First-principles data

DFT-LDA run on orthorhombic TiMo2 (Fmmm, No. 69), (010) surface, film 11.4 angstroms in thickness finished: density of states N(E) averaged over approximately EF ± 0.2 eV = 1.082 states/eV per atom
DFT (PBEsol) run on orthorhombic CoNiGeSi (Pmm2, No. 25), (110) surface, film 6.7 angstroms in thickness finished: density of states N(E) averaged over approximately EF ± 0.2 eV = 0.686 states/eV per atom
vdW-DF-C09 run on hexagonal close-packed yttrium, (10-11) surface, film 10.9 angstroms in thickness finished: density of states N(E) averaged over approximately EF ± 0.2 eV = 2.052 states/eV per atom
revPBE run on IrCo2 (Immm), (100) surface, 5.1 Å film (remark: doubtful) finished: density of states N(E) averaged over approximately EF ± 0.2 eV = 2.414 states/eV per atom
DFT (PBEsol) run on hexagonal HfLiGa (P-6m2, No. 187), (11-20) surface, film 4.4 angstroms in thickness finished: density of states N(E) averaged over approximately EF ± 0.2 eV = 1.155 states/eV per atom
DFT (PBEsol) run on rhombohedral ordered In0.5Ga0.5Te (R-3m, No. 166), (11-20) surface, film 8.4 angstroms in thickness finished: density of states N(E) averaged over approximately EF ± 0.2 eV = 0.387 states/eV per atom
optB88-vdW run on NbPS (Immm), (001) surface, 6.0 Å film finished: density of states N(E) averaged over approximately EF ± 0.2 eV = 0.483 states/eV per atom
DFT-LDA run on C11b molybdenum disilicide, (001) surface, film 15.7 angstroms in thickness (remark: doubtful) finished: density of states N(E) averaged over approximately EF ± 0.2 eV = 0.287 states/eV per atom